Simulation summary

Li6MnFe2O6 in C2/m | r2SCAN+U shifted to the HSE06 gap | static refractive index n(0): 1.87 | high-frequency dielectric constant: 3.48 | n at 589 nm: 1.91 | long-wavelength refractive-index anisotropy: 0.022 | birefringence (λ = 589 nm): 0.024 | Abbe coefficient: 30
B4CsH16Y in I41/a | r2SCAN shifted to the HSE06 gap | static refractive index n(0): 1.56 | high-frequency dielectric constant: 2.44 | n at 589 nm: 1.58 | long-wavelength refractive-index anisotropy: 0.009 | birefringence (λ = 589 nm): 0.010 | Abbe coefficient: 44
F5GeV in C2/c | r2SCAN+U shifted to the HSE06 gap | static refractive index n(0): 1.62 | high-frequency dielectric constant: 2.64 | n at 589 nm: 1.65 | long-wavelength refractive-index anisotropy: 0.100 | birefringence (λ = 589 nm): 0.109 | Abbe coefficient: 34
CuMnGaS3 in Cm | r2SCAN shifted to the HSE06 gap | static refractive index n(0): 2.53 | high-frequency dielectric constant: 6.41 | n at 589 nm: 2.80 | long-wavelength refractive-index anisotropy: 0.057 | birefringence (λ = 589 nm): 0.061 | direct-transition absorption onset at α = 1 × 10⁴ cm⁻¹: 2.24 eV
C6H8MnO4 in C2/c | r2SCAN+rVV10 shifted to the HSE06 gap | static refractive index n(0): 1.59 | high-frequency dielectric constant: 2.54 | n at 589 nm: 1.61 | long-wavelength refractive-index anisotropy: 0.094 | birefringence (λ = 589 nm): 0.100 | Abbe coefficient: 54
F6MoTl in C2/m | r2SCAN+U shifted to the HSE06 gap | static refractive index n(0): 1.72 | high-frequency dielectric constant: 2.96 | n at 589 nm: 1.77 | long-wavelength refractive-index anisotropy: 0.030 | birefringence (λ = 589 nm): 0.040 | direct-transition absorption onset at α = 1 × 10⁴ cm⁻¹: 3.82 eV
ClI2Tl3 in C2/c | r2SCAN+rVV10 shifted to the HSE06 gap | static refractive index n(0): 2.32 | high-frequency dielectric constant: 5.39 | n at 589 nm: 2.49 | long-wavelength refractive-index anisotropy: 0.011 | birefringence (λ = 589 nm): 0.017 | direct-transition absorption onset at α = 1 × 10⁴ cm⁻¹: 2.78 eV
F5Li2MoO in Cm | r2SCAN+U shifted to the HSE06 gap | static refractive index n(0): 1.70 | high-frequency dielectric constant: 2.89 | n at 589 nm: 1.73 | long-wavelength refractive-index anisotropy: 0.269 | birefringence (λ = 589 nm): 0.299 | Abbe coefficient: 32
BiKO7Zn4 in P63mc | r2SCAN shifted to the HSE06 gap | static refractive index n(0): 2.19 | high-frequency dielectric constant: 4.79 | n at 589 nm: 2.33 | long-wavelength refractive-index anisotropy: 0.028 | birefringence (λ = 589 nm): 0.153 | direct-transition absorption onset at α = 1 × 10⁴ cm⁻¹: 1.54 eV
VO(H2PO2)2·H2O in C2/c | r2SCAN+U+rVV10 shifted to the HSE06 gap | static refractive index n(0): 1.70 | high-frequency dielectric constant: 2.88 | n at 589 nm: 1.72 | long-wavelength refractive-index anisotropy: 0.140 | birefringence (λ = 589 nm): 0.149 | Abbe coefficient: 49
Bi2CaO6Sc in R3 | r2SCAN shifted to the HSE06 gap | static refractive index n(0): 2.49 | high-frequency dielectric constant: 6.18 | n at 589 nm: 2.43 | long-wavelength refractive-index anisotropy: 0.071 | birefringence (λ = 589 nm): 0.301 | direct-transition absorption onset at α = 1 × 10⁴ cm⁻¹: 1.06 eV
RhRuF6 in P312 | r2SCAN shifted to the HSE06 gap | static refractive index n(0): 2.19 | high-frequency dielectric constant: 4.79 | n at 589 nm: 2.47 | long-wavelength refractive-index anisotropy: 0.152 | birefringence (λ = 589 nm): 0.289 | direct-transition absorption onset at α = 1 × 10⁴ cm⁻¹: 2.54 eV